Simulation summary

Experimentally, unstrained MgTiO3 (R-3) has a band gap of 3.7 eV (298 K). Calculations on LiNbO3-type magnesium titanate (+1% biaxial strain in the (10-10) plane) with r²SCAN yield a calculated direct gap Eg,dir of 4.044 eV.

Calculations on Fr2BaSrF6 (Fm-3m) (-1% biaxial strain in the (111) plane) with HSE yield a calculated direct gap Eg,dir of 7.440 eV, an E(ε) − E(0) of 0.723 meV/atom and a mean in-plane stress (negative in compression) of -0.484 GPa.